Calculated properties

[r2SCAN+rVV10] C14H20FNOS (P21): elastic stiffness C44 = 3.5 GPa, elastic stiffness C55 = 4.2 GPa, elastic stiffness C66 = 6.5 GPa, elastic stiffness C15 = -0.2 GPa, elastic stiffness C25 = 0.1 GPa, elastic stiffness C35 = -0.4 GPa
[DFT (r2SCAN)] Pd5In6 (No. 71): elastic stiffness C11 = 169 GPa, elastic stiffness C12 = 103 GPa, elastic stiffness C13 = 69.7 GPa, elastic stiffness C22 = 144 GPa, elastic stiffness C23 = 105 GPa, elastic stiffness C33 = 175 GPa
[DFT (r2SCAN)] BiPt3O8 (No. 186): elastic stiffness C11 = 233 GPa, elastic stiffness C12 = 118 GPa, elastic stiffness C13 = 71.7 GPa, elastic stiffness C33 = 80.3 GPa, elastic stiffness C44 = 32.8 GPa
[DFT (r2SCAN)] VRhPdAu (P4mm): elastic stiffness C11 = 305 GPa, elastic stiffness C12 = 110 GPa, elastic stiffness C13 = 146 GPa, elastic stiffness C33 = 245 GPa, elastic stiffness C44 = 67.8 GPa, elastic stiffness C66 = 32.4 GPa
[DFT (r2SCAN)] Pt7Ag5 (No. 25): elastic stiffness C11 = 317 GPa, elastic stiffness C12 = 115 GPa, elastic stiffness C13 = 151 GPa, elastic stiffness C22 = 265 GPa, elastic stiffness C23 = 163 GPa, elastic stiffness C33 = 231 GPa
[DFT (r2SCAN)] Ta2V3Ni (No. 166): elastic stiffness C11 = 323 GPa, elastic stiffness C12 = 159 GPa, elastic stiffness C13 = 151 GPa, elastic stiffness C33 = 390 GPa, elastic stiffness C44 = 87.1 GPa, elastic stiffness C14 = 3.8 GPa
[DFT (r2SCAN)] CaNi2Ge2 (No. 139): elastic stiffness C11 = 177 GPa, elastic stiffness C12 = 40.0 GPa, elastic stiffness C13 = 73.3 GPa, elastic stiffness C33 = 150 GPa, elastic stiffness C44 = 48.5 GPa, elastic stiffness C66 = 31.0 GPa
[DFT (r2SCAN)] Ho5Re2O12 (No. 12): elastic stiffness C46 = 11.5 GPa
[DFT (r2SCAN)] Na4SnO4 (No. 2): elastic stiffness C11 = 92.3 GPa, elastic stiffness C12 = 32.8 GPa, elastic stiffness C13 = 36.8 GPa, elastic stiffness C22 = 98.6 GPa, elastic stiffness C23 = 33.1 GPa, elastic stiffness C33 = 89.4 GPa
[DFT (r2SCAN)] NbWSi4 (C2/m): elastic stiffness C11 = 494 GPa, elastic stiffness C12 = 109 GPa, elastic stiffness C13 = 74.9 GPa, elastic stiffness C22 = 326 GPa, elastic stiffness C23 = 146 GPa, elastic stiffness C33 = 374 GPa
[DFT (r2SCAN)] Ta3Mo (No. 71): elastic stiffness C44 = 93.0 GPa, elastic stiffness C55 = 82.5 GPa, elastic stiffness C66 = 44.3 GPa
[DFT (r2SCAN)] Sc2RuPdGa4 (No. 38) (remark: elastically unstable): elastic stiffness C11 = 139 GPa, elastic stiffness C12 = 108 GPa, elastic stiffness C13 = 94.5 GPa, elastic stiffness C22 = 190 GPa, elastic stiffness C23 = 89.4 GPa, elastic stiffness C33 = 180 GPa